Simulation summary

At the PBEsol+D3 level, AlGa3O4F4 (space group P3m1) shows a conduction-band effective mass of 0.34 m_0.
According to r2SCAN meta-GGA, Sc2S2Te (space group P-3m1, #164) has a conduction-band effective mass of 0.83 m_0.
According to PBEsol+D3(BJ), In2Ga2TeSe5 (space group Cm) has a conduction-band effective mass of 0.10 m_0.
At the HSE06 hybrid DFT level, B4N2PAs (space group Pmm2, #25) shows a conduction-band effective mass of 0.30 m_0.
At the DFT-LDA level, LuScSi2O7 (space group C2) (remark: doubtful) shows a conduction-band effective mass of 1.89 m_0.
According to LDA+U, VPb2Cl6 (vanadium lead chloride) (space group C2/m, #12) (remark: doubtful) has a conduction-band effective mass of 0.91 m_0.
According to DFT-LDA, ordered AlP0.6As0.4 (space group Imm2, #44) (remark: doubtful) has a conduction-band effective mass of 0.32 m_0.
According to r2SCAN meta-GGA, PbZn4S3Se2 (space group C2/m) has a conduction-band effective mass of 0.19 m_0.
At the DFT-LDA level, ordered BaS0.2Se0.8 (space group Immm, #71) (remark: doubtful) shows a conduction-band effective mass of 0.37 m_0.
According to DFT-LDA, CaGa2Te4 (space group P-42m) has a conduction-band effective mass of 0.14 m_0.
According to r2SCAN+D3(BJ), AgZnAlSe3 (silver zinc aluminum selenide) (space group Cm, #8) has a conduction-band effective mass of 0.15 m_0.
At the DFT-LDA level, KSnSeS2 (space group P1, #1) shows a conduction-band effective mass of 0.52 m_0.
According to SCAN, LiZrNO (space group P-6m2, #187) has a conduction-band effective mass of 0.51 m_0.
At the optB88-vdW level, TaS2H (space group R3m, #160) (remark: doubtful) shows a conduction-band effective mass of 0.70 m_0.
According to TASK, CsPN2 (space group Fd-3m, #227) has a conduction-band effective mass of 0.40 m_0.
According to r2SCAN+rVV10, HgZn5Te6 (mercury zinc telluride) (space group P3m1, #156) has a conduction-band effective mass of 0.09 m_0.